Relaxed structures from a DFT study of Hf on Al's site next to a vacancy of Al in Al2O3 (C2/m)

They can include metastable forms and reference structures, such as a clean host or a free molecule. Learned potentials proposed many of the starting structures, and made any amorphous part.

A periodic cell (Al74HfO114, charge -2), relaxed in DD-r2SCAN (33.2% exact exchange):
189
Lattice="1.3586 11.5454 -5.41 -10.3475 5.7727 -5.41 3.1359 7.2159 10.82" pbc="T T T"
Al -8.327 14.446 -9.204
Al -8.328 17.332 -9.197
O -7.961 11.578 -7.523
O -7.954 14.457 -7.509
O -7.9 17.338 -7.515
Al -5.173 12.861 -7.007
Al -5.163 15.824 -7.018
O -4.249 14.36 -6.754
Al -2.417 14.395 -6.461
Al -8.159 10.116 -6.389
Al -8.259 13.002 -6.373
Al -8.271 15.914 -6.39
O -6.443 12.994 -5.774
O -6.434 15.868 -5.77
O -6.437 18.765 -5.755
O -0.56 11.547 -5.745
O -6.534 10.106 -5.633
O -2.588 15.854 -5.15
O -2.544 12.99 -5.061
O -8.446 8.606 -5.029
O -2.521 10.099 -4.963
O -8.454 11.608 -5.037
O -8.427 14.445 -5.038
Al -6.589 5.781 -4.425
Al -6.6 8.711 -4.446
Al -0.747 10.117 -4.362
Al -6.6 11.491 -4.444
Al -0.728 12.976 -4.421
Al -6.595 14.416 -4.436
Al -6.606 17.323 -4.436
Al -6.593 20.204 -4.402
O -4.765 8.628 -4.107
O 1.088 10.115 -4.074
O -4.76 11.555 -4.104
O 1.081 12.993 -4.093
O -4.754 14.431 -4.103
O -4.762 17.314 -4.097
Al -3.835 15.874 -3.888
Al -3.845 7.191 -3.82
Al -3.871 10.089 -3.836
Al -3.828 12.98 -3.816
O -1.093 14.471 -3.45
O -6.889 4.309 -3.308
O -6.891 7.214 -3.302
O -1.037 8.657 -3.264
O -1.056 11.578 -3.273
O -6.874 12.987 -3.306
O -6.893 15.871 -3.307
O -6.884 18.75 -3.285
O -6.883 21.649 -3.269
O -6.896 10.097 -3.221
O -3.467 4.306 -2.162
O -3.376 15.858 -2.151
O -3.45 7.198 -2.122
O -9.227 8.697 -2.112
O -3.472 10.089 -2.12
O -3.459 13.003 -2.109
O -3.456 18.754 -2.113
Hf -1.209 15.621 -1.883
Al -0.614 5.797 -1.613
Al -6.539 7.203 -1.605
Al -0.661 8.72 -1.568
Al -6.46 10.09 -1.562
Al -0.628 11.706 -1.578
Al -6.493 12.975 -1.619
Al -6.527 15.877 -1.616
Al -6.508 18.757 -1.596
Al -6.513 21.648 -1.58
O 0.302 4.351 -1.308
O -5.607 5.747 -1.328
O 0.261 7.262 -1.294
O -5.566 8.622 -1.282
O 0.254 10.174 -1.306
O -5.552 11.55 -1.289
O 0.312 13.075 -1.301
O -5.583 14.443 -1.333
O -5.567 17.306 -1.338
O -5.579 20.2 -1.304
O 0.466 16.072 -1.097
Al -3.779 5.75 -1.036
Al -3.742 8.642 -0.986
Al -3.731 11.534 -0.99
Al 2.032 13.051 -0.985
Al -3.757 17.344 -0.973
Al -3.756 20.216 -1.004
Al -3.822 14.378 -0.922
O -1.924 2.893 -0.448
O -1.935 5.761 -0.416
O -1.948 11.582 -0.355
O -7.745 13.037 -0.367
O -1.885 17.206 -0.382
O -1.952 8.673 -0.344
O -7.731 10.108 -0.326
O -2.045 14.511 -0.318
Al 0.159 17.392 0.106
O -3.99 15.91 0.344
O -3.936 18.742 0.349
O -3.906 7.185 0.374
O -3.914 10.097 0.383
O 1.938 11.548 0.385
O -3.938 12.989 0.38
O 1.981 14.477 0.399
O -3.916 21.639 0.363
Al -2.062 4.316 0.772
Al -2.105 10.088 1.006
Al -8.006 11.558 1.033
Al -2.082 13.02 0.985
Al -2.22 15.871 1.027
Al -2.191 18.779 0.998
Al -2.136 7.132 1.075
O -0.28 4.324 1.323
O -6.119 8.657 1.332
O -0.286 10.127 1.32
O -6.142 11.553 1.332
O -0.273 13.086 1.343
O -6.123 14.439 1.307
O -6.135 17.343 1.3
O -6.118 20.218 1.315
O -0.318 7.211 1.36
O -0.34 16.038 1.356
O -0.35 18.641 1.351
Al 0.655 2.884 1.627
Al 0.644 5.777 1.612
Al -5.196 7.214 1.6
Al 0.631 8.67 1.594
Al -5.21 10.114 1.605
Al 0.628 11.606 1.585
Al -5.213 12.99 1.623
Al 0.659 14.58 1.587
Al -5.235 15.894 1.617
Al -5.205 18.773 1.615
O -2.477 5.578 2.061
O -2.402 11.554 2.113
O -2.467 14.443 2.137
O -2.393 17.334 2.076
O -2.464 20.195 2.115
O -2.409 8.606 2.156
Al -0.793 17.305 2.905
O 1.183 5.803 3.252
O 1.064 8.684 3.279
O -4.806 10.108 3.298
O 1.021 11.556 3.286
O -4.814 12.987 3.312
O 1.108 14.441 3.281
O -4.832 15.873 3.296
O 1.11 20.181 3.277
O 0.968 17.315 3.388
Al -2.009 11.553 3.808
Al -2.024 14.53 3.826
Al -1.984 8.551 3.852
O -0.982 15.882 4.012
O -0.985 18.736 4.004
O -1.108 10.076 4.092
O -6.942 11.545 4.116
O -1.106 13.028 4.091
O -6.933 14.426 4.097
O -0.991 7.209 4.295
Al 0.884 4.365 4.406
Al 0.834 7.229 4.387
Al 0.719 10.108 4.422
Al -5.113 11.551 4.439
Al 0.726 13.013 4.389
Al -5.113 14.445 4.447
Al 0.783 15.865 4.462
Al 0.776 18.761 4.463
O 2.555 10.125 5.031
O -3.292 11.528 5.048
O 2.556 12.982 5.043
O -3.315 8.618 5.054
O -3.304 14.427 5.05
O 2.576 15.868 5.084
O 0.639 5.833 5.695
O 0.614 8.68 5.793
O 0.569 11.541 5.759
O -5.273 12.97 5.787
O 0.595 14.42 5.782
Al 2.403 8.668 6.394
Al -3.449 10.081 6.401
Al 2.387 11.561 6.377
Al 2.402 14.444 6.413
O -1.624 10.002 6.719
O -1.629 12.953 6.711
Al -0.678 8.527 7.011
Al -0.727 11.482 6.973
O 2.108 7.238 7.539
O 2.127 10.124 7.508
O 2.099 12.997 7.522
Al 2.478 7.219 9.233
Al 2.534 10.116 9.193

A periodic cell (Al74HfO114, net moment 2 μB), relaxed in r2SCAN:
189
Lattice="1.3651 11.64 -5.4524 -10.4439 5.82 -5.4524 3.1743 7.275 10.9047" pbc="T T T"
Al -8.399 14.547 -9.284
Al -8.416 17.467 -9.269
O -8.046 11.63 -7.567
O -8.007 14.549 -7.574
O -8.015 17.466 -7.565
Al -5.237 13.043 -7.054
Al -5.209 15.984 -7.079
O -4.288 14.516 -6.788
O -4.184 11.651 -6.695
Al -2.44 14.54 -6.454
Al -8.37 10.204 -6.396
Al -8.34 13.092 -6.447
Al -8.326 16.007 -6.439
O -6.587 10.097 -5.783
O -0.547 11.659 -5.794
O -6.518 13.067 -5.821
O -6.499 15.999 -5.821
O -6.499 18.914 -5.812
O -8.571 8.73 -5.064
O -2.498 10.207 -5.05
O -8.517 11.646 -5.074
O -2.555 13.103 -5.076
O -8.492 14.547 -5.078
O -2.59 16 -5.108
Al -6.667 5.847 -4.503
Al -6.672 11.592 -4.5
Al -6.661 14.532 -4.457
Al -6.656 17.455 -4.454
Al -6.717 8.722 -4.406
Al -0.718 10.19 -4.41
Al -0.742 13.1 -4.444
Al -6.656 20.366 -4.447
O -4.791 11.632 -4.278
O -4.819 14.539 -4.152
O -4.84 8.723 -4.124
O 1.11 10.184 -4.105
O 1.081 13.095 -4.105
O -4.814 17.46 -4.148
Al -3.872 7.284 -3.916
Al -3.872 10.161 -3.909
Al -3.873 13.092 -3.868
Al -3.887 16 -3.87
O -6.945 4.368 -3.341
O -6.979 7.25 -3.298
O -1.034 8.726 -3.297
O -6.981 10.191 -3.295
O -1.039 11.652 -3.293
O -6.951 13.062 -3.339
O -1.057 14.56 -3.325
O -6.972 15.993 -3.327
O -6.953 18.906 -3.319
O -6.951 21.822 -3.315
O -3.499 4.358 -2.156
O -3.501 7.259 -2.183
O -3.5 10.191 -2.176
O -3.496 13.077 -2.159
O -3.475 15.992 -2.172
O -3.473 18.909 -2.146
Al -0.657 5.817 -1.602
Al -6.568 7.26 -1.599
Al -0.655 8.734 -1.593
Al -6.569 10.18 -1.596
Al -0.658 11.646 -1.586
Al -6.579 13.079 -1.626
Al -0.645 14.554 -1.626
Al -6.577 15.994 -1.62
Al -0.653 17.478 -1.639
Al -6.55 18.909 -1.616
Al -6.542 21.814 -1.611
O 0.264 4.353 -1.317
O -5.632 5.801 -1.341
O 0.27 7.276 -1.305
O -5.637 8.721 -1.32
O 0.279 10.189 -1.302
O -5.628 11.635 -1.334
O 0.276 13.102 -1.29
O -5.644 14.535 -1.349
O 0.271 16.019 -1.327
O -5.63 17.445 -1.345
O -5.611 20.359 -1.323
Al -3.793 5.82 -1.025
Al -3.794 8.727 -1.04
Al -3.787 11.634 -1.008
Al 2.116 13.103 -0.977
Al -3.808 14.541 -1.034
Al -3.797 17.447 -1.033
Al -3.774 20.357 -0.995
O -1.965 2.919 -0.372
O -1.969 5.824 -0.381
O -1.971 8.734 -0.38
O -7.868 10.187 -0.358
O -1.963 11.643 -0.36
O -7.866 13.092 -0.371
O -1.957 14.547 -0.411
O -1.953 17.451 -0.41
O -3.953 7.277 0.34
O -3.972 15.996 0.281
O -3.948 10.194 0.354
O 1.951 11.645 0.382
O -3.952 13.103 0.354
O 1.953 14.547 0.386
O -3.944 18.897 0.361
O -3.938 21.816 0.371
Al -2.085 16.001 0.841
Al -2.132 4.375 0.983
Al -2.131 7.293 0.984
Al -2.127 10.211 0.995
Al -8.02 11.638 1.001
Al -2.146 13.153 1.04
Al -2.141 18.852 1.041
O -0.302 4.389 1.335
O -0.292 7.292 1.33
O -6.176 8.729 1.319
O -0.286 10.201 1.333
O -6.175 11.636 1.316
O -6.174 14.546 1.313
O -0.257 15.999 1.317
O -6.162 17.445 1.324
O -6.151 20.362 1.338
O -0.303 13.112 1.389
O -0.301 18.888 1.383
Al 0.616 2.926 1.638
Al 0.643 5.836 1.628
Al -5.239 7.273 1.597
Al 0.653 8.743 1.617
Al -5.238 10.182 1.607
Al 0.655 11.653 1.625
Al -5.24 13.091 1.613
Al -5.229 15.992 1.562
Al -5.226 18.9 1.624
Al 0.667 14.553 1.657
Al 0.667 17.446 1.655
O -2.444 5.836 2.116
O -2.443 8.749 2.128
O -2.442 11.682 2.143
O -2.481 14.656 2.074
O -2.48 17.348 2.074
O -2.435 20.327 2.144
O 1.047 2.92 3.337
O 1.048 5.83 3.332
O 1.055 8.739 3.325
O -4.834 10.179 3.317
O 1.075 11.65 3.33
O -4.872 13.094 3.326
O 1.194 14.522 3.327
O -4.829 15.998 3.305
O 1.193 17.481 3.327
O 1.07 20.353 3.325
Hf -2.562 16.002 3.649
Al -2.039 8.754 3.84
Al -2.059 11.689 3.848
O -1.101 7.296 4.14
O -1.11 10.218 4.124
O -6.988 11.633 4.134
O -7.002 14.552 4.128
O -1.005 13.08 4.209
O -0.823 16.002 4.23
Al 0.742 4.374 4.477
Al 0.742 7.281 4.468
Al 0.738 10.194 4.463
Al -5.157 11.633 4.451
Al 0.84 13.113 4.492
Al -5.192 14.519 4.504
Al 0.881 16.001 4.463
Al 0.835 18.889 4.491
O -3.322 8.727 5.095
O 2.584 10.171 5.087
O -3.338 11.659 5.081
O 2.632 13.066 5.109
O -3.41 14.63 5.119
O 2.645 15.998 5.118
O 0.585 5.825 5.834
O 0.581 8.722 5.824
O 0.623 11.621 5.831
O -5.334 13.083 5.827
O 0.678 14.517 5.852
Al 2.427 8.724 6.443
Al -3.479 10.166 6.45
Al 2.445 11.625 6.46
Al 2.461 14.54 6.488
O -1.613 13.082 6.628
O -1.641 10.165 6.771
Al -0.696 11.62 7.039
Al -0.711 8.708 7.071
O 2.129 7.277 7.582
O 2.114 10.172 7.586
O 2.144 13.076 7.599
Al 2.523 7.267 9.289
Al 2.499 10.179 9.294

A periodic cell (Al74HfO114, charge -1, net moment 1 μB), relaxed in r2SCAN:
189
Lattice="1.3651 11.64 -5.4524 -10.4439 5.82 -5.4524 3.1743 7.275 10.9047" pbc="T T T"
Al -8.428 14.584 -9.298
Al -8.43 17.466 -9.282
O -7.978 11.813 -7.691
O -8.038 14.611 -7.587
O -8.022 17.486 -7.577
Al -5.188 12.947 -7.07
Al -5.188 15.936 -7.062
O -4.269 14.459 -6.785
Hf -8.163 10.183 -6.569
Al -2.431 14.509 -6.455
Al -8.321 13.2 -6.438
Al -8.333 16.048 -6.44
O -0.549 11.644 -5.8
O -6.504 13.093 -5.835
O -6.488 15.995 -5.822
O -6.492 18.898 -5.816
O -6.371 10.177 -5.632
Al -4.456 10.175 -5.334
O -2.591 10.185 -5.16
O -8.484 11.717 -5.07
O -2.558 13.078 -5.085
O -8.487 14.57 -5.082
O -2.577 15.992 -5.093
O -8.483 8.658 -5.047
Al -6.616 5.804 -4.452
Al -6.623 14.535 -4.466
Al -6.652 17.452 -4.463
Al -6.663 20.373 -4.461
Al -6.662 8.701 -4.357
Al -0.831 10.192 -4.419
Al -6.668 11.643 -4.353
Al -0.748 13.098 -4.442
O -4.838 8.75 -4.213
O -4.844 11.585 -4.212
O 1.061 10.205 -4.116
O 1.089 13.106 -4.12
O -4.789 14.48 -4.136
O -4.809 17.427 -4.14
Al -3.882 15.954 -3.867
Al -3.863 7.353 -3.845
Al -3.861 12.972 -3.848
O -6.938 4.349 -3.318
O -6.959 7.236 -3.291
O -1.069 8.726 -3.304
O -7.049 10.169 -3.255
O -1.072 11.655 -3.304
O -6.958 13.11 -3.301
O -1.053 14.556 -3.31
O -6.953 15.992 -3.333
O -6.957 18.898 -3.329
O -6.952 21.799 -3.304
O -3.475 15.985 -2.17
O -3.48 18.914 -2.163
O -3.473 4.336 -2.132
O -3.478 7.261 -2.126
O -3.486 13.069 -2.132
O -3.398 10.176 -2.03
Al -0.703 5.841 -1.622
Al -6.556 7.236 -1.589
Al -0.661 8.74 -1.606
Al -6.559 10.162 -1.585
Al -0.671 11.65 -1.603
Al -6.555 13.095 -1.596
Al -0.66 14.56 -1.599
Al -6.573 15.998 -1.626
Al -0.625 17.474 -1.568
Al -6.576 18.908 -1.625
Al -6.556 21.816 -1.609
O 0.215 4.362 -1.359
O -5.626 5.772 -1.313
O 0.275 7.275 -1.329
O -5.603 8.704 -1.341
O 0.266 10.197 -1.309
O -5.613 11.622 -1.341
O 0.265 13.098 -1.31
O -5.618 14.555 -1.337
O 0.276 16 -1.304
O -5.632 17.453 -1.328
O -5.627 20.354 -1.328
Al -3.776 17.45 -1.058
Al -3.789 5.789 -1.01
Al -3.799 8.678 -0.958
Al 2.107 13.129 -0.98
Al -3.786 14.541 -1.037
Al -3.787 20.362 -1.023
Al -3.807 11.671 -0.943
O -1.959 2.903 -0.358
O -1.967 5.825 -0.362
O -1.97 8.751 -0.374
O -7.825 10.122 -0.357
O -1.971 11.625 -0.365
O -7.829 13.152 -0.376
O -1.978 14.539 -0.375
O -1.993 17.46 -0.438
O -3.963 15.999 0.306
O -3.962 18.925 0.308
O -3.944 7.263 0.375
O -3.959 10.187 0.413
O 1.955 11.646 0.372
O -3.961 13.09 0.375
O 1.956 14.552 0.378
O -3.949 21.83 0.369
Al -2.118 4.365 1.007
Al -2.121 7.278 1.027
Al -2.123 10.208 1.019
Al -8.128 11.631 1.019
Al -2.114 13.14 1.035
Al -2.163 16.008 0.962
Al -2.159 18.924 0.96
O -0.264 4.372 1.284
O -0.284 7.314 1.298
O -6.181 8.705 1.31
O -0.274 10.224 1.327
O -6.217 11.625 1.311
O -0.269 13.171 1.333
O -6.193 14.523 1.294
O -6.194 20.407 1.3
O -0.404 16.036 1.432
O -6.148 17.463 1.368
O -0.4 18.894 1.431
Al -5.251 15.958 1.513
Al -5.252 18.966 1.511
Al 0.651 2.919 1.645
Al 0.633 5.85 1.596
Al -5.256 7.252 1.598
Al 0.66 8.765 1.628
Al -5.283 10.178 1.616
Al 0.65 11.702 1.616
Al -5.272 13.064 1.613
Al 0.664 14.687 1.616
O -2.42 8.745 2.14
O -2.414 11.673 2.142
O -2.495 14.57 2.148
O -2.393 17.466 2.064
O -2.487 20.365 2.143
O -2.391 5.822 2.151
Al -0.6 17.466 2.579
O -4.8 15.83 3.217
O 1.046 2.926 3.339
O 1.079 5.836 3.259
O 1.053 8.744 3.328
O -4.849 10.172 3.315
O 1.05 11.664 3.325
O -4.863 13.037 3.321
O 1.108 14.563 3.32
O 1.052 17.46 3.314
O 1.114 20.355 3.318
Al -2.018 14.7 3.84
Al -2.019 8.761 3.851
Al -2.014 11.711 3.851
O -1.092 7.311 4.144
O -1.1 10.232 4.131
O -6.986 11.625 4.144
O -1.1 13.191 4.124
O -6.984 14.551 4.132
O -1.014 16.15 4.134
O -1.012 18.771 4.133
Al 0.861 16.02 4.442
Al 0.866 18.899 4.445
Al 0.76 4.43 4.494
Al 0.756 7.23 4.493
Al 0.739 10.188 4.461
Al -5.147 11.602 4.471
Al 0.74 13.126 4.453
Al -5.147 14.444 4.477
O -3.336 8.742 5.076
O 2.59 10.208 5.082
O -3.309 11.645 5.095
O 2.596 13.088 5.093
O -3.329 14.548 5.081
O 2.617 16.003 5.104
O 0.688 5.825 5.688
O 0.591 8.732 5.82
O 0.588 11.646 5.816
O -5.31 13.074 5.835
O 0.615 14.559 5.818
Al 2.41 8.708 6.431
Al 2.415 11.639 6.437
Al 2.416 14.563 6.448
Al -3.462 10.156 6.472
O -1.62 10.129 6.786
O -1.606 13.11 6.789
Al -0.699 8.607 7.064
Al -0.709 11.614 7.061
O 2.129 7.286 7.599
O 2.127 10.183 7.567
O 2.118 13.098 7.575
Al 2.532 7.261 9.294
Al 2.469 10.155 9.28

A periodic cell (Al74HfO114, charge -2), relaxed in r2SCAN:
189
Lattice="1.3651 11.64 -5.4524 -10.4439 5.82 -5.4524 3.1743 7.275 10.9047" pbc="T T T"
Al -8.412 14.564 -9.277
Al -8.411 17.473 -9.269
O -8.036 11.671 -7.583
O -8.032 14.573 -7.569
O -7.975 17.477 -7.575
Al -5.222 12.97 -7.061
Al -5.214 15.955 -7.073
O -4.291 14.48 -6.805
Al -2.444 14.514 -6.512
Al -8.236 10.199 -6.441
Al -8.337 13.107 -6.425
Al -8.35 16.043 -6.442
O -0.571 11.643 -5.79
O -6.505 13.099 -5.819
O -6.497 15.997 -5.815
O -6.501 18.919 -5.801
O -6.597 10.188 -5.678
O -2.613 15.984 -5.188
O -8.525 8.675 -5.068
O -8.532 11.704 -5.078
O -2.57 13.098 -5.097
O -8.505 14.562 -5.077
O -2.547 10.182 -4.999
Al -6.651 5.829 -4.458
Al -6.661 8.783 -4.48
Al -6.662 11.584 -4.478
Al -0.738 13.081 -4.451
Al -6.656 14.533 -4.469
Al -6.669 17.464 -4.469
Al -0.758 10.199 -4.393
Al -6.657 20.37 -4.435
O -4.81 8.7 -4.14
O 1.093 10.197 -4.107
O -4.806 11.649 -4.138
O 1.086 13.099 -4.125
O -4.8 14.549 -4.135
O -4.809 17.456 -4.13
Al -3.884 7.251 -3.85
Al -3.909 10.172 -3.864
Al -3.874 16.004 -3.918
Al -3.868 13.086 -3.846
O -1.099 14.59 -3.468
O -6.952 4.345 -3.333
O -6.953 7.274 -3.328
O -1.05 8.727 -3.289
O -1.068 11.673 -3.297
O -6.936 13.092 -3.331
O -6.956 16 -3.331
O -6.948 18.904 -3.31
O -6.95 21.828 -3.295
O -6.959 10.18 -3.245
O -3.499 4.342 -2.179
O -3.41 15.99 -2.167
O -3.483 7.257 -2.139
O -9.312 8.767 -2.131
O -3.504 10.172 -2.135
O -3.492 13.109 -2.127
O -3.489 18.909 -2.13
Hf -1.223 15.755 -1.901
Al -0.62 5.843 -1.625
Al -6.596 7.262 -1.617
Al -0.667 8.788 -1.58
Al -6.517 10.173 -1.574
Al -0.632 11.798 -1.588
Al -6.549 13.082 -1.63
Al -6.583 16.008 -1.627
Al -6.565 18.911 -1.609
Al -6.571 21.825 -1.593
O 0.305 4.385 -1.318
O -5.656 5.795 -1.337
O 0.262 7.319 -1.303
O -5.616 8.693 -1.291
O 0.256 10.253 -1.316
O -5.602 11.645 -1.298
O 0.316 13.175 -1.308
O -5.632 14.562 -1.342
O -5.617 17.449 -1.348
O -5.63 20.366 -1.314
O 0.463 16.2 -1.111
Al -3.813 5.798 -1.045
Al -3.776 8.713 -0.995
Al -3.765 11.629 -1
Al 2.048 13.156 -0.996
Al -3.791 17.487 -0.981
Al -3.79 20.382 -1.013
Al -3.853 14.497 -0.933
O -1.941 2.917 -0.449
O -1.953 5.808 -0.419
O -1.966 11.676 -0.358
O -7.815 13.143 -0.371
O -1.904 17.35 -0.386
O -1.971 8.743 -0.347
O -7.802 10.19 -0.329
O -2.062 14.631 -0.326
Al 0.158 17.534 0.104
O -4.024 16.041 0.347
O -3.94 7.244 0.378
O -3.947 10.18 0.388
O 1.958 11.639 0.39
O -3.971 13.096 0.383
O 1.998 14.596 0.401
O -3.97 18.897 0.352
O -3.95 21.817 0.367
Al -2.077 4.352 0.781
Al -2.123 10.171 1.016
Al -8.078 11.652 1.041
Al -2.098 13.127 0.993
Al -2.237 16.002 1.033
Al -2.21 18.934 1.008
Al -2.154 7.193 1.087
O -0.28 4.359 1.331
O -6.173 8.729 1.342
O -0.288 10.21 1.329
O -6.197 11.648 1.342
O -6.177 14.556 1.317
O -6.189 17.485 1.311
O -6.171 20.383 1.325
O -0.32 7.27 1.371
O -0.274 13.191 1.352
O -0.34 16.169 1.364
O -0.351 18.796 1.36
Al 0.66 2.907 1.639
Al 0.651 5.824 1.621
Al -5.243 7.274 1.612
Al 0.636 8.741 1.606
Al -5.257 10.197 1.617
Al 0.635 11.7 1.596
Al -5.259 13.096 1.635
Al 0.664 14.698 1.598
Al -5.281 16.023 1.63
Al -5.251 18.927 1.628
O -2.494 5.625 2.081
O -2.421 11.649 2.13
O -2.411 17.476 2.095
O -2.482 20.361 2.133
O -2.428 8.678 2.175
O -2.484 14.562 2.152
Al -0.801 17.447 2.932
O 1.195 5.849 3.273
O 1.076 8.755 3.303
O -4.846 10.192 3.323
O 1.033 11.65 3.31
O -4.853 13.094 3.336
O 1.119 14.56 3.305
O -4.869 16.003 3.32
O 1.122 20.348 3.302
O 0.976 17.457 3.414
Al -2.021 11.648 3.838
Al -1.995 8.623 3.883
Al -2.035 14.647 3.855
O -0.989 16.013 4.046
O -0.992 18.891 4.039
O -1.113 10.16 4.125
O -6.999 11.64 4.148
O -1.111 13.134 4.123
O -6.99 14.545 4.129
O -0.996 7.268 4.326
Al 0.893 4.399 4.437
Al 0.845 7.288 4.416
Al 0.736 13.119 4.421
Al 0.73 10.19 4.455
Al -5.154 11.646 4.471
Al -5.153 14.564 4.48
Al 0.794 15.994 4.496
Al 0.787 18.915 4.498
O -3.34 8.69 5.093
O 2.582 10.208 5.07
O -3.316 11.623 5.087
O 2.583 13.089 5.082
O -3.328 14.546 5.089
O 2.603 15.998 5.123
O 0.648 5.878 5.736
O 0.626 8.752 5.839
O 0.581 11.635 5.804
O -5.313 13.077 5.832
O 0.606 14.538 5.827
Al 2.429 8.738 6.446
Al 2.415 11.655 6.429
Al -3.473 10.164 6.453
Al 2.43 14.562 6.465
O -1.631 10.087 6.771
O -1.636 13.061 6.764
Al -0.726 11.578 7.027
Al -0.679 8.6 7.065
O 2.131 7.296 7.598
O 2.152 10.207 7.568
O 2.125 13.103 7.582
Al 2.51 7.278 9.305
Al 2.566 10.199 9.266
